Simulation summary

Crystal, Space group, Case, Method, Remark, Result
tetragonal FeSi2, -, "Ge_Si defect, 1 out of 16", PBEsol, -, density of states within about 0.4 eV of the Fermi level 0.417 states/eV per atom
GeP, "R3m, #160", "2D slab, 1 monolayer", PBEsol+D3, doubtful: it includes the strain energy of another functional's geometry, formation energy 0.07 eV per atom